Within LAK ΔSCF on r²SCAN geometries, an In atom (with a share of the trapped electrons; neighbours O at 2.23, 2.29, 2.30 and 2.39 Å; nearest metal In at 3.07 Å; 1.78 Å from the defect) at an O vacancy with one H 2.2 Å away (charge -1; as H on metal; the missing O was bonded to 4 In; the metals nearest to the vacant site are In at 1.8 Å, In at 2.0 Å, In at 2.4 Å, In at 2.6 Å and In at 3.7 Å) in amorphous In-Ga-Zn oxide (In:Ga:Zn = 3:1:1) (remark: not checked against measurements; a learned potential made the glass; it may ionize in a larger cell; metals trap two of the electrons, and in HSE06 such forms are almost never as stable as charge +1; without the cell's charged background, about 0.2 eV higher per unit of positive charge) is found to have an In 3d core-level shift (CLS) from the mean In binding energy in the pristine film of -0.17 eV. An In atom (with a share of the trapped electrons; neighbours O at 2.13, 2.23, 2.25 and 2.53 Å; nearest metal In at 2.96 Å; 1.79 Å from the defect) at an O vacancy (charge 0; the missing O was bonded to 4 In; nearest metals In at 1.8 Å, In at 2.1 Å, In at 2.2 Å, In at 2.8 Å and In at 3.5 Å) in non-crystalline In–Ga–Zn oxide with [In]:[Ga]:[Zn] = 4:1:1 was studied in HSE06 ΔSCF on r²SCAN geometries (remark: not checked against measurements; a learned potential made the glass; includes a lasting rearrangement of the glass), where its In 3d core-level shift (CLS) from the mean In binding energy in the pristine film equals -0.32 eV. Within HSE06 ΔSCF on r²SCAN geometries, an In atom (with a share of the trapped electrons; neighbours O at 2.13, 2.19 and 2.36 Å; nearest metal Zn at 2.66 Å; 3.1 Å from the defect) at interstitial H (charge -1; as a hydroxyl; nearest metals Zn at 2.3 Å, Zn at 2.6 Å, In at 2.7 Å, In at 2.7 Å and In at 3.0 Å) in indium zinc oxide (amorphous, 5 In per 1 Zn) (remark: not checked against measurements; a learned potential made the glass; it may ionize in a larger cell; metals trap two of the electrons, and in HSE06 such forms are almost never as stable as charge +1; includes a lasting rearrangement of the glass; without the cell's charged background, about 0.2 eV higher per unit of positive charge) is found to have an In 3d core-level shift (CLS) from the mean In binding energy in the pristine film of -0.30 eV. Within HSE06 ΔSCF on r²SCAN geometries, the nearest metal to an H on metal at an O vacancy holding two H (charge 0) in In2O3 in the amorphous state (remark: not checked against measurements; a learned potential made the glass; some sites aren't minima in HSE06; some sites include a lasting rearrangement of the glass) is found to have an In 3d core-level shift (CLS) averaged over 14 In sites and referenced to the mean In binding energy in the defect-free film of 0.15 eV, a lowest In 3d binding energy shift among 14 In sites with respect to the In average in the defect-free film of -0.35 eV, an In 3d binding energy minus its mean over In atoms in the defect-free film, highest of 14 sites where the atom in question is In of 0.57 eV, a site-to-site variation (1σ) in the In 3d core-level shift across the 14 sites where the atom in question is In of 0.26 eV, an In 3d core-level binding energy shift relative to the In average in the defect-free film, averaged over the 4 sites bonded to 4 O and 1 H of 0.26 eV and an In 3d core-level binding energy shift relative to the In average in the defect-free film, averaged over the 6 sites bonded to 5 O and 1 H of -0.01 eV. An In atom (with a share of the trapped electrons; neighbours O at 2.14, 2.15, 2.18, 2.24 and 2.39 Å; nearest metal In at 3.11 Å; 1.97 Å from the defect) at an O vacancy with one H 2.8 Å away (charge -1; as H on metal; the missing O was bonded to 4 In; the metals nearest to the vacant site are In at 1.7 Å, In at 2.0 Å, In at 2.2 Å, In at 2.4 Å and Ga at 3.4 Å) in non-crystalline In–Ga–Zn oxide with [In]:[Ga]:[Zn] = 3:2:1 was studied in LAK ΔSCF on r²SCAN geometries (remark: not checked against measurements; a learned potential made the glass; it may ionize in a larger cell; metals trap two of the electrons, and in HSE06 such forms are almost never as stable as charge +1; without the cell's charged background, about 0.2 eV higher per unit of positive charge), where its In 3d core-level shift (CLS) from the mean In binding energy in the pristine film equals -0.35 eV.